Calculated properties

formula, case, functional, mixing energy relative to isostructural W2MoReS8 and W2MoReSe8 sheets [meV per atom]
W2MoReSe4S4, two-dimensional structure, MACE-MPA-0 (machine-learned potential), 15.77